First-principles data

1. Al4SbAs3 [Pmn21]: r2SCAN+rVV10 modulus of elasticity in shear 40 GPa, elastic modulus 101 GPa